DFT results

[HSE06] potassium tin selenide (K2SnSe3) (P-1), (001) in-plane biaxial strain of -1%: calculated band gap = 2.65 eV